Within r2SCAN, Lu2RuO6 in #142 is found to have an energy of formation of -2.53 eV per atom. Within r2SCAN, Ti4Ge2N7 in #166 is found to have an energy of formation of -1.23 eV per atom.